| Compound | System | Functional | Remark | Result |
|---|---|---|---|---|
| α-cristobalite SiO2(101) with 4.9 single silanols per nm² | reaction Y-O-H* + Hf(NMe2)4 → Y-O-Hf(NMe2)3* + HNMe2 (next cycle's ligand exchange; following O-H* + YCp3 → O-Y(C5H5)2* + CpH and then O-Y(C5H5)2* + H2O → O-Y(C5H5)(OH)* + CpH and then O-Y(C5H5)(OH)* + H2O → O-Y(OH)2* + CpH; the grafted Y is bonded to three O and one OH of the surface), 1.63 nm² cell | transition-state theory on ωB97M-V//r²SCAN+rVV10 | r2SCAN+rVV10 missed its lab check on barriers; a barrierless path may exist; a lower path may exist; a surface group had already gained or lost an atom, unlike in the equation; the reference surface relaxed to a lower form; the starting fragment isn't quite the equation's | log₁₀ of the first-order rate constant for reaction from the adsorbed state, in s⁻¹, at 100 °C 9.0; log₁₀ of the first-order rate constant for reaction from the adsorbed state, in s⁻¹, at 200 °C 9.8; log₁₀ of the first-order rate constant for reaction from the adsorbed state, in s⁻¹, at 300 °C 10.3; log₁₀ of the first-order rate constant for reaction from the adsorbed state, in s⁻¹, at 400 °C 10.6 |
| clean (001) surface of silicon with 2×1 periodicity | reaction SiH3CH3(g) → SiH2CH3* + H* (dissociative adsorption) at neighbouring atoms of two dimers in one row (bare Si and bare Si), 2.36 nm² surface cell | transition-state theory on HSE06-D3(BJ)//r²SCAN+rVV10 | r2SCAN+rVV10 missed its lab check on barriers; a state with two lone dangling bonds may have a lower, spin-polarized form | log₁₀ of the first-order rate constant for reaction from the adsorbed state, in s⁻¹, at 800 °C 9.9; log₁₀ of the first-order rate constant for reaction from the adsorbed state, in s⁻¹, at 1000 °C 10.3 |
| Si0.5Ge0.5(100)-(2×1), with one H on each dimer atom | etch step (*GeH)(*Si)2SiF + HF(g) + H2O(g) → (*GeH)(*Si)SiF2 + *SiH + H2O(g) (HF breaking the Si-Si back bond, with H2O as the proton's relay), at the Si that starts bonded to F at 1.62, Si at 2.35, Si at 2.36 and Ge at 2.46 Å, whose 2.36 Å bond breaks, 1.22 nm² cell | transition-state theory on HSE06-D3(BJ)//r²SCAN+rVV10 with a ωB97M-V cluster correction | r2SCAN+rVV10 missed its lab check on barriers; one random arrangement of the alloy | base-10 logarithm of the first-order rate constant in s⁻¹ for reaction of the adsorbed reactant at 25 °C -9.6; base-10 logarithm of the first-order rate constant in s⁻¹ for reaction of the adsorbed reactant at 250 °C -0.9; base-10 logarithm of the first-order rate constant in s⁻¹ for reaction of the adsorbed reactant at 600 °C 3.7 |